DFT results

[r2SCAN with HSE06 band edges] RhTe/Si (110) Schottky contact (remark: this method failed its lab check): n-type barrier height = 0.57 eV, p-type barrier height = 0.55 eV
[r2SCAN+rVV10 with HSE06 band edges] Pd3S (001) on top of Au2O3 (110) (remark: this method failed a lab check: a barrier's change between two metals on one substrate): n-type barrier height = 1.38 eV, p-type barrier height = 1.12 eV